DFT results

HfMnPt2 (No. 139) by SevenNet-l3i5 (machine-learned potential) (remark: without LO-TO splitting) -> maximum zone-center phonon frequency (no LO-TO splitting) 240 cm⁻¹
AlInTeS5 (No. 1) by PBEsol -> polycrystalline shear modulus in the Voigt-Reuss-Hill approximation 12.90 GPa, polycrystalline Young's modulus (Hill) 32.67 GPa, Poisson's ratio (Hill) 0.267, polycrystalline longitudinal elastic wave velocity v_l 3.387 km/s, v_t (polycrystal) 1.911 km/s
InAlGa2AsSb3 (No. 6) by LDA -> volume per atom 27.9 Å³/atom
NbNi2 (No. 63), -0.8% biaxial strain in the (001) plane by SevenNet-0 (machine-learned potential) (remark: without LO-TO splitting) -> maximum zone-center phonon frequency (no LO-TO splitting) 242 cm⁻¹
BaSr2CaTe4 (P2/m) by r2SCAN -> minimum first-shell distance around Te 3.305 Å, maximum distance from Te to its first-shell neighbors 3.425 Å
Ba2MgCdZn2Se6 (No. 12), +0.8% biaxial strain in the (010) plane by PBEsol -> volume per atom 25.2 Å³/atom
GePbN2O (No. 8) by PBEsol -> computed VBM–CBM gap 0.85 eV
AgCuIn4 (No. 123) by vdW-DF2 -> volume per atom 27.6 Å³/atom
Hg3ZnS2Te2 (Pmm2), +2.4% biaxial strain in the (001) plane, other dimensions held by PBEsol -> wavenumber of the lowest-lying optical phonon at the Brillouin zone centre (negative if imaginary) 17.36 cm⁻¹
HfPt2Zn (No. 123) by PET-MAD-S 1.6 (machine-learned potential) -> bulk modulus K 182 GPa
ZnCuSnSiAs4 (I-4) by PBEsol -> polycrystalline longitudinal elastic wave velocity v_l 4.419 km/s, v_t (polycrystal) 2.152 km/s, Debye temperature from elastic constants 255.6 K
Sn2SeTe (R-3m) by PET-OMat-S (machine-learned potential) (remark: without LO-TO splitting) -> maximum zone-center phonon frequency (no LO-TO splitting) 148 cm⁻¹
Zr3S5Te (No. 156), -1.5% uniaxial strain along [11-20] by MN12-SX -> near-Fermi-level density of states (DOS, window half-width ≈ 0.2 eV) 0.108 states/eV per atom
CrPd4 (No. 87) by PBEsol+SOC (remark: not the ground state) -> magnetic moment 0.65 μB per atom
ZrRuAg2 (P4/mmm) by PBEsol -> volume per atom 16.4 Å³/atom
Hf5BN4 (I4/m), at 3 GPa by PET-OMAD-S (machine-learned potential) -> volume per atom 11.7 Å³/atom